Calculated properties

Task: estimate the rev-vdW-DF2 result for the elementary step CCCC* → CCC* + C* on NiSi(111) with mixed Ni/Si termination (remark: this method missed its lab check; the saddle has no imaginary mode on a rigid slab; the surface itself rearranges; the barrier may be too low, as DFT didn't follow the whole path; the barrier may be far too high, as the path may not begin at the reactant's lowest pose).
Answer: activation barrier relative to the adsorbed reactant 1.63 eV